compound; space group; method; result
trigonal RaGaSiH; P3m1, #156; DFT (r2SCAN); "average Bader volume per Ra atom 30.4 Å3; average Bader volume per Ga atom 19.4 Å3; average Bader volume per Si atom 30.3 Å3; average Bader volume per H atom 8.3 Å3"
monoclinic La₃Mg₂Ag₄; C2/m, #12; DFT (r2SCAN); "average Bader volume per La atom 25.7 Å3; average Bader volume per Mg atom 9.9 Å3; average Bader volume per Ag atom 33.1 Å3"
rhombohedral MgAg₅; R32, #155; DFT (r2SCAN); "average Bader volume per Mg atom 6.3 Å3; average Bader volume per Ag atom 19.6 Å3"
Sr2Pd3Sn4Ge; P-4m2; DFT (r2SCAN); "average Bader volume per Sr atom 19.9 Å3; average Bader volume per Pd atom 24.7 Å3; average Bader volume per Sn atom 24.9 Å3; average Bader volume per Ge atom 23.8 Å3"
tetragonal SrAgAu₂Ga; I4̄m2, #119; DFT (r2SCAN); "average Bader volume per Sr atom 19.1 Å3; average Bader volume per Ag atom 20.4 Å3; average Bader volume per Au atom 27.1 Å3; average Bader volume per Ga atom 18.0 Å3"
orthorhombic LiInZrS₄; Imma, #74; DFT (r2SCAN); "average Bader volume per Li atom 3.8 Å3; average Bader volume per In atom 15.1 Å3; average Bader volume per Zr atom 12.4 Å3; average Bader volume per S atom 30.7 Å3"
trigonal ZnPtF₆; P3̄1c, #163; DFT (r2SCAN); "average Bader volume per Zn atom 8.4 Å3; average Bader volume per Pt atom 12.0 Å3; average Bader volume per F atom 12.8 Å3"
rhombohedral CsAsF₆; R3̄, #148; DFT (r2SCAN); "average Bader volume per Cs atom 35.8 Å3; average Bader volume per As atom 5.0 Å3; average Bader volume per F atom 15.8 Å3"
Pd2Se3; Cmcm; r2SCAN+rVV10; "average Bader volume per Pd atom 18.5 Å3; average Bader volume per Se atom 25.6 Å3"
monoclinic Mg₂CuSi₂; C2/m, #12; DFT (r2SCAN); "average Bader volume per Mg atom 6.3 Å3; average Bader volume per Cu atom 17.6 Å3; average Bader volume per Si atom 26.2 Å3"
RaSbO2Cl; Cmcm; DFT (r2SCAN); "average Bader volume per Ra atom 28.7 Å3; average Bader volume per Sb atom 21.3 Å3; average Bader volume per O atom 15.2 Å3; average Bader volume per Cl atom 31.9 Å3"
monoclinic VSi₂O₆; C2/c, #15; r2SCAN+U; "average Bader volume per V atom 6.9 Å3; average Bader volume per Si atom 2.7 Å3; average Bader volume per O atom 14.9 Å3"